DFT results

Formula	Space group	Case	Theory	Remark	Structural relaxation energy of the q = 0 state from the atomic positions of the q = -1 state [eV]
monoclinic HfO2	P21/c	Si on Hf's site next to a vacancy of O, on the O site with 3 Hf neighbours at a mean 2.08 Å, net spin 0 μB at charge 0 and 1 μB at charge -1	r2SCAN	such values missed their lab check	1.08